Calculated properties

r2SCAN on HSE06 geometries gives Al incorporated on the B sublattice neighboring a missing N atom in h-boron nitride in P6₃/mmc (at the measured lattice, charge 0, spin 1/2, about C2 symmetry, nucleus: N with 3 B at 1.43 to 1.47 Å, 1.43 Å from the atom with the most spin, mean of 2 alike) a ¹⁴N nuclear quadrupole coupling constant of -0.31 MHz and a spin density integrated over the atom's Voronoi cell of 0.030 electrons.